{"formula": "Cd1 O2 Zn1", "sg": "P3m1", "case": "-2.25% biaxial strain in the (0001) plane", "xc": "PET-OMAD-S (machine-learned potential)", "remark": "without LO-TO splitting", "highest phonon wavenumber at q = 0 (without LO–TO splitting) [1/cm]": 553}
{"formula": "Ti4Ru5Ni", "sg": "P4/mmm", "xc": "MACE-MPA-0 (machine-learned potential)", "remark": "without LO-TO splitting", "highest phonon wavenumber at q = 0 (without LO–TO splitting) [1/cm]": 334}
{"formula": "C1b NiMnSb", "xc": "PET-OMat-S (machine-learned potential)", "remark": "without LO-TO splitting", "highest phonon wavenumber at q = 0 (without LO–TO splitting) [1/cm]": 225}
{"formula": "Co4 Mg1 Ni1 O8", "sg": "F-43m", "xc": "PET-OMat-S (machine-learned potential)", "remark": "without LO-TO splitting", "highest phonon wavenumber at q = 0 (without LO–TO splitting) [1/cm]": 699}
{"formula": "Co2Ag3", "sg": "R-3m", "xc": "MACE-MPA-0 (machine-learned potential)", "remark": "without LO-TO splitting", "highest phonon wavenumber at q = 0 (without LO–TO splitting) [1/cm]": 187}
{"formula": "CuZn5O6", "sg": "Cm", "xc": "MACE-MPA-0 (machine-learned potential)", "remark": "without LO-TO splitting", "highest phonon wavenumber at q = 0 (without LO–TO splitting) [1/cm]": 504}
{"formula": "Al2 As1 P1", "sg": "P-4m2", "xc": "DFT-PBE", "remark": "without LO-TO splitting", "highest phonon wavenumber at q = 0 (without LO–TO splitting) [1/cm]": 403}
{"formula": "L11 NiCu", "sg": "R-3m", "case": "at 1.5 GPa", "xc": "EAM (force field)", "remark": "without LO-TO splitting", "highest phonon wavenumber at q = 0 (without LO–TO splitting) [1/cm]": 310}
{"formula": "Cs2BrI", "sg": "P4/mmm", "xc": "BLYP", "remark": "without LO-TO splitting", "highest phonon wavenumber at q = 0 (without LO–TO splitting) [1/cm]": 70}
{"formula": "As1 Mn2 Na2 P1", "sg": "P4mm", "xc": "MACE-MPA-0 (machine-learned potential)", "remark": "doubtful: it relaxed to a cell whose proportions differ from the given one's by over 8%; without LO-TO splitting", "highest phonon wavenumber at q = 0 (without LO–TO splitting) [1/cm]": 308}
{"formula": "S7 Se1 V4", "sg": "R3m", "xc": "PET-OMat-S (machine-learned potential)", "remark": "without LO-TO splitting", "highest phonon wavenumber at q = 0 (without LO–TO splitting) [1/cm]": 386}
{"formula": "chalcopyrite CdSiAs2", "sg": "I-42d", "case": "+1.5% biaxial strain in the (001) plane", "xc": "PET-OMat-S+D3(BJ) (machine-learned potential)", "remark": "without LO-TO splitting", "highest phonon wavenumber at q = 0 (without LO–TO splitting) [1/cm]": 384}